First-principles data

[PBE] CsNaTe (P4/nmm, no. 129): formation energy = -1.03 eV per atom